Calculations on the (10-1) surface of La2Co (C2/m) (no spin) with r²SCAN+rVV10 yield a work function of 2.56 eV.

Calculations on V2Pt3 (Immm) with r²SCAN yield a volume of 14.5 Å³ per atom.

Calculations on Mg2Cu3Zn (P63/mmc) with r²SCAN yield a density of 5.86 g/cm³, an energy above competing phases of -3 meV/atom, a cohesive energy of 2.94 eV/atom and a states at Fermi level of 0.34 per eV per atom.

Calculations on Se2SrZn (I-42d) with HSE06 yield a calculated least direct gap of 2.20 eV.

Calculations on CrVO4-type InO4P(112) (Cmcm) with band alignment in G0W0 (on r²SCAN's bands) yield an ionisation energy by G0W0 at the most stable face of 10.10 eV and an electron affinity by G0W0 at the most stable face of 4.38 eV.

With r²SCAN, we obtain for Ga2Rh5Y3 (R-3m) a mean surface energy of the equilibrium shape of 1.65 J/m², a share of the equilibrium shape on its main form of face of 22 %, a flatness of the equilibrium shape of 1, an elongation of the equilibrium shape of 1.02, a sphericity of the equilibrium shape of 0.97 and a formation energy of a 5 nm particle of -0.674 eV per atom.

With r²SCAN+U, we obtain for Na4Ni5O10(2-21) (P-1) an adsorption energy of H on an anion of -1.46 eV.

Calculations on AgLa2OP2 (C2/m) with r²SCAN yield a net moment of 0.00 μB per atom.